Calculated properties

compound	symmetry	case	theory	remark	result
CoV	-	film, in (110) orientation,, thickness ≈ 10 Å, Fe substituted for the outermost Co	DFT-PBEsol	doubtful	electronic density of states near the Fermi level (within about 0.2 eV) 1.144 states/eV per atom; electron spin polarization in an energy window around EF 51.01 %; maximum spin magnetic moment on a single atom 1.156 μB
Al2LaY4	R-3m	(10-11) slab, 4.5 Å thick film	DFT-PBEsol	-	electronic density of states near the Fermi level (within about 0.2 eV) 1.485 states/eV per atom
MgSnZr	P4/nmm	(001) slab, 7.8 Å thick film	DFT-HSE06	-	electronic density of states near the Fermi level (within about 0.2 eV) 0.524 states/eV per atom
Sc3CoCu2	P4/mmm	(101) surface, 9.0 Å film	r²SCAN+rVV10	-	electronic density of states near the Fermi level (within about 0.2 eV) 0.783 states/eV per atom; electron spin polarization in an energy window around EF -0.71 %; maximum spin magnetic moment on a single atom 1.173 μB
BaBi2In4	P42/mnm	(001) slab, 8.0 Å thick film	v2-sregTM	-	electronic density of states near the Fermi level (within about 0.2 eV) 0.392 states/eV per atom
GaHf2N	P63/mmc	(10-10) slab, 11.0 Å thick film	r²SCAN+SOC	-	electronic density of states near the Fermi level (within about 0.2 eV) 0.436 states/eV per atom
Al2CuSc3	P4/mmm	(101) slab, 6.1 Å thick film	DFT-HSE06	-	electronic density of states near the Fermi level (within about 0.2 eV) 0.575 states/eV per atom
CrFe3Ir4	I4/mmm	(100) slab, 9.3 Å thick film	BEEF-vdW	doubtful	electronic density of states near the Fermi level (within about 0.2 eV) 1.093 states/eV per atom; electron spin polarization in an energy window around EF -2.08 %; maximum spin magnetic moment on a single atom 2.711 μB
AuC2Nb4Si	P-6m2	-	HSEsol	-	electronic density of states near the Fermi level (within about 0.2 eV) 0.357 states/eV per atom
C4HfMoTi2	C2/m	(010) slab, 7.7 Å thick film	mBEEF	-	electronic density of states near the Fermi level (within about 0.2 eV) 0.364 states/eV per atom
NiSi (nickel monosilicide)	-	film, in (001) orientation,, thickness ≈ 11 Å, Hf substituted for the outermost Ni	DFT-r2SCAN	-	electronic density of states near the Fermi level (within about 0.2 eV) 0.353 states/eV per atom
Ir (iridium)	R-3m	-	r²SCAN+SOC	-	electronic density of states near the Fermi level (within about 0.2 eV) 1.039 states/eV per atom; mean Fermi velocity ⟨vF⟩ 5.108 10⁵ m/s
Mo2RuTi2	I4/mmm	(110) slab, 6.5 Å thick film	WC	-	electronic density of states near the Fermi level (within about 0.2 eV) 0.896 states/eV per atom
ZrCo4Ge6	I-42m	(001) surface, 12.8 Å film	DFT (LDA)	-	electronic density of states near the Fermi level (within about 0.2 eV) 0.464 states/eV per atom
Ga2Mn2Si	-	film, in (0001) orientation,, about 10 Å thick, orientation given in the ordered crystal's axes, with aluminum in place of the outermost gallium	DFT-r2SCAN	-	electronic density of states near the Fermi level (within about 0.2 eV) 0.498 states/eV per atom; electron spin polarization in an energy window around EF -47.07 %; maximum spin magnetic moment on a single atom 3.437 μB
Au2CoLa5	Pbam	(010) slab, 6.2 Å thick film	DFT-r2SCAN	-	electronic density of states near the Fermi level (within about 0.2 eV) 1.098 states/eV per atom
CrNbTe5	P21/m	(001) slab, 20.1 Å thick film	DFT-PBEsol	-	electronic density of states near the Fermi level (within about 0.2 eV) 0.315 states/eV per atom; electron spin polarization in an energy window around EF 45.36 %; maximum spin magnetic moment on a single atom 2.965 μB
Ni2PtW	I-4m2	(100) slab, 7.3 Å thick film	DFT-r2SCAN	-	electronic density of states near the Fermi level (within about 0.2 eV) 0.712 states/eV per atom
MoReS3Se	Cm	2D sheet, number of layers: 1	rVV10	-	electronic density of states near the Fermi level (within about 0.2 eV) 0.555 states/eV per atom
Cr3N2	-	film, in (0001) orientation,, thickness ≈ 7 Å, P substituted for the outermost N	DFT-PBEsol	-	electronic density of states near the Fermi level (within about 0.2 eV) 1.065 states/eV per atom
Mo2Si8VW	Cmm2	(010) slab, 11.7 Å thick film	DFT (LDA)	-	electronic density of states near the Fermi level (within about 0.2 eV) 0.539 states/eV per atom
Ba2IrO3	Immm	(010) slab, 6.0 Å thick film	r²SCAN+D3(BJ)	-	electronic density of states near the Fermi level (within about 0.2 eV) 0.533 states/eV per atom
ScPt2Zn2Ga2	R-3m	(0001) surface, 20.7 Å film	r²SCAN-L	-	electronic density of states near the Fermi level (within about 0.2 eV) 0.463 states/eV per atom
IrSiZr	-	film, in (100) orientation,, thickness ≈ 13 Å, Pb substituted for the outermost Si	DFT-HSE06	-	electronic density of states near the Fermi level (within about 0.2 eV) 0.577 states/eV per atom
Cs2F6TlV	-	film, in (110) orientation,, ca. 13 Å thick	DFT-PBEsol	-	electronic density of states near the Fermi level (within about 0.2 eV) 0.704 states/eV per atom; electron spin polarization in an energy window around EF 100 %; maximum spin magnetic moment on a single atom 1.704 μB
CaN3Ti2	Immm	(100) slab, 9.9 Å thick film	DFT (LDA)	-	electronic density of states near the Fermi level (within about 0.2 eV) 0.426 states/eV per atom
Ge2LaNiPd	P4/nmm	(100) slab, 6.3 Å thick film	optB86b-vdW	-	electronic density of states near the Fermi level (within about 0.2 eV) 0.780 states/eV per atom
Ag2CuZn3	Cmmm	(010) slab, 12.6 Å thick film	WC	-	electronic density of states near the Fermi level (within about 0.2 eV) 0.268 states/eV per atom
MnFe2Ge	-	(110) film, about 8 Å thick, with Ru for the outermost Fe	DFT-HSE06	-	electronic density of states near the Fermi level (within about 0.2 eV) 0.289 states/eV per atom; maximum spin magnetic moment on a single atom 3.757 μB
Au2Cu8Si	-	film, in (100) orientation,, slab thickness of about 13 Å, surface indexed in the ordered cell	DFT-PBEsol	-	electronic density of states near the Fermi level (within about 0.2 eV) 0.279 states/eV per atom
IrTiZn2	F-43m	-	DFT-PBEsol	-	electronic density of states near the Fermi level (within about 0.2 eV) 0.773 states/eV per atom; mean Fermi velocity ⟨vF⟩ 3.148 10⁵ m/s; modulus of rigidity (Hill average) 33.27 GPa; VRH-averaged elastic modulus E 93.96 GPa; elastic constant C11 184.9 GPa; elastic constant C12 174.0 GPa
AlIr3V2	P4/mmm	(110) slab, 5.9 Å thick film	DFT-HSE06	-	electronic density of states near the Fermi level (within about 0.2 eV) 0.624 states/eV per atom